With HSE06 (relaxed in HSE06), we obtain for O_i in a-InGaZnO4 (quench rate 270 K/ps) (site giving a peroxo group in the 0 state, bound through one O to two Zn at 1.91 and 1.98 Å and through the other to Ga at 1.91 Å and Zn at 2.16 Å) (remark: a learned potential made the glass; not checked against measurements, and a related check on crystals missed; one site in one model) an effective U parameter (correlation energy) of -0.78 eV.
Calculations on interstitial H near the interface of nitrided SiO2 on 4H-SiC(11-20) (3.8 Å inside a-SiO2 from interface 2, coordinated by 1 N (q = +1) or 1 Si (q = -1)) with HSE06 (remark: one site in one model; its depth differs with its charge; this method missed its lab check) yield an effective correlation energy U_eff at charge state 0 of -2.59 eV.